4H-SiC (space group P6$_{3}$mc), interstitial tungsten atom, 4H polytype, charge +1, spin 1/2, about C3v symmetry, nucleus: W with 6 C at 2.19 to 2.31 Å and 6 Si at 2.21 to 2.55 Å, part of the defect and with the most spin
functional: DD-PBE0 on HSE06 geometries
remark: transition-metal guests' couplings missed their lab check; much of the isotropic part may be the PAW potential's error; the PAW potential made test molecules' isotropic parts too large; the orbital term is left out, and may be large; the isotropic part lacks core polarization
¹⁸³W isotropic hyperfine coupling constant: -94.8 MHz